DFT results

compound; system; functional; remark; result
CoCl2 adsorbed on Co/Si-terminated CoSi2(110); -; detailed balance with unit sticking on rev-vdW-DF2; this method missed its lab check on binding energies; "log10 k_des (s⁻¹) at 200 °C -18.9; log10 k_des (s⁻¹) at 300 °C -12.5; log10 k_des (s⁻¹) at 400 °C -8.1"
CH3NH2* → CH3* + NH2* over the Si-terminated (011) facet of PtSi (b < a < c); -; rev-vdW-DF2; not checked against measurements; ΔE_rxn (species adsorbed separately) -1.25 eV
wurtzite GaN with Ca on 33.3% of the cation sites and Nb on 16.7% of the cation sites; stress-free, one quasi-random Ga24Ca16Nb8N48 cell; LDA; "not checked against measurements; functionals disagree widely"; kt2 (electromechanical coupling) 16.2 %
first transition state in the aqueous cleavage of the Ge-O bond of Ge(OH)3-OSiH3 (a cluster model of SiGe's oxide) by Cl⁻; "3 further explicit waters, etchant at 1 mol/L, associative path; at this point: Ge-Cl forms"; B3LYP-D4/C-PCM; -; "Ge-O bond distance (bond to the leaving group) 1.818 Å; magnitude of the imaginary frequency ν‡ 76 cm-1; Ge···Cl distance for the bond being formed 2.776 Å; bond angle between the attacking and departing groups 172 deg"
surface reaction CH3C(CH3)NCCHN_ads → CH3C(CH2)NCCHN_ads + H_ads on CoAl(110), Al/Co termination; -; RPBE//rev-vdW-DF2; not checked against measurements; ΔE_rxn (species adsorbed separately) 0.36 eV
unsaturated Si bond (backing atoms Ge, Ge, Si) in the vicinity of the boundary between HfO2/SiO2 and Si0.75Ge0.25(001) constrained to the Si in-plane lattice parameter; 0.6 Å into the Si0.75Ge0.25 from interface 4, the lower (001) face of Si0.75Ge0.25 against SiO2, total charge 0, reaction: Si• + H2O → Si-OH + H; RPBE; "one path at one site in one model; the released atom ends up bonded, not free; may include a change elsewhere in the stack; not checked against measurements"; "ΔE_IS vs. DB⁰ + H2O(g) 0.62 eV; E_TS − E(DB⁰) − E(H2O, gas) 1.81 eV; energy of the final state with respect to the neutral dangling bond plus free H2O 0.75 eV"
a-SiO2 slab with 4.1 surface OH per nm²; "reaction O-[C3H9Si]* + Hf(MeCp)2Me(OMe) → O-Hf(MeCp)2(OMe)* + [C3H9Si]Me (Hf(MeCp)2Me(OMe) = methoxo(methyl)bis(methylcyclopentadienyl)hafnium) at a full inhibitor layer of (dimethylamino)trimethylsilane (bound by SiMe3(NMe2) + H* → SiC3H9* + C2H7N; 2.8 per nm²), 1.45 nm² surface unit cell"; rev-vdW-DF2//r2SCAN+rVV10; "not checked against measurements; from a constrained structure, not a true saddle; one patch of a glass that a learned potential made; the slab has a lower form"; "energy of the transition state with respect to the separated reactants 3.24 eV; ΔE‡ (from the adsorbed state) 3.87 eV"
zinc blende GaN with Mg on 8.33% of the cation sites and Hf on 8.33% of the cation sites; stress-free, one quasi-random Ga40Mg4Hf4N48 cell; r2SCAN+rVV10; -; cell volume divided by the number of cation sites 23.44 Å^3